Simulation summary

At the transition-state theory with Eckart tunneling on PW6B95-D3(BJ)//ωB97X-D3(BJ) level, the gas-phase protolysis Ni(CH2CHCH2)Cp + HN(CH3)2 → Ni(N(CH3)2)Cp + CH3CHCH2 (remark: the same calculation in ωB97M-V missed its lab check on rates; needs a change of spin, so may be far slower) shows a triplet-channel log₁₀[k∞(100 °C)/(cm³ molecule⁻¹ s⁻¹)] of -25.7, a triplet-channel log₁₀[k∞(200 °C)/(cm³ molecule⁻¹ s⁻¹)] of -23.2, a triplet-channel log₁₀[k∞(300 °C)/(cm³ molecule⁻¹ s⁻¹)] of -21.5 and a triplet-channel log₁₀[k∞(400 °C)/(cm³ molecule⁻¹ s⁻¹)] of -20.3. At the r²SCAN level, interstitial hydrogen near the interface between Si4O5N2 and Si(001) (8.2 Å inside the Si at interface 2, bonds to 2 Si in the +1 charge state and to 1 Si in the -1 charge state, Fermi level at Si VBM, against molecular H2) (remark: one site in one model; its depth differs with its charge; not checked against measurements) shows a defect formation energy E_f for q = -1 of 2.19 eV.